PtCu6 [C2/m], (100) surface, 8.6 Å film by PBEsol => density of states within about 0.2 eV of the Fermi level 0.373 states/eV per atom
CoNiGeSi [Pmc2$_1$, orthorhombic] by AM05 => density of states within about 0.2 eV of the Fermi level 0.371 states/eV per atom
HfTaSe$_4$ [C2/m, monoclinic], nanosheet, 1 monolayer by PBE (remark: doubtful) => density of states within about 0.2 eV of the Fermi level 0.390 states/eV per atom
rutile-type RhO$_2$, (110) slab, 9.5 Å thick film by r2SCAN+rVV10 => density of states within about 0.2 eV of the Fermi level 0.763 states/eV per atom
α-Sr$_2$VO$_4$, (001) slab, 18.9 Å thick film by PBEsol => density of states within about 0.2 eV of the Fermi level 0.356 states/eV per atom, spin polarisation near the Fermi level 83.64 %, largest spin moment on one atom 0.678 μB
YSc$_2$N$_3$ [P$\bar{3}$m1, trigonal], (10$\bar{1}$0) slab, 11.3 Å thick film by r2SCAN => density of states within about 0.2 eV of the Fermi level 0.313 states/eV per atom
C40 NbSi$_2$ by r2SCAN => density of states within about 0.2 eV of the Fermi level 0.351 states/eV per atom
HfTiN2 [P4/mmm], (110) surface, 6.6 Å film by PBE => density of states within about 0.2 eV of the Fermi level 0.413 states/eV per atom
MgAl$_2$ [Cmmm, orthorhombic] by LDA => density of states within about 0.2 eV of the Fermi level 0.395 states/eV per atom
HfZr5Au2Ag [Fmm2] by r2SCAN => density of states within about 0.2 eV of the Fermi level 0.475 states/eV per atom
TiN, (110) slab, 5.9 Å thick film by vdW-DF => density of states within about 0.2 eV of the Fermi level 0.497 states/eV per atom
VSnS$_4$ [C2/m, monoclinic] by r2SCAN+rVV10 => density of states within about 0.2 eV of the Fermi level 0.296 states/eV per atom, spin polarisation near the Fermi level 88.11 %, largest spin moment on one atom 1.175 μB
PtPdGe$_2$ [Pmc2$_1$, orthorhombic] by r2SCAN => density of states within about 0.2 eV of the Fermi level 0.229 states/eV per atom
YIrCoSi$_2$ [I$\bar{4}$m2, tetragonal], (100) slab, 9.9 Å thick film by PBE => density of states within about 0.2 eV of the Fermi level 0.671 states/eV per atom
ordered In$_{0.5}$Al$_{0.5}$Bi [R$\bar{3}$m, rhombohedral], (11$\bar{2}$0) slab, 6.4 Å thick film by LDA => density of states within about 0.2 eV of the Fermi level 0.768 states/eV per atom
VMoN$_2$ [P$\bar{3}$m1, trigonal], (10$\bar{1}$0) slab, 4.9 Å thick film by LDA => density of states within about 0.2 eV of the Fermi level 0.579 states/eV per atom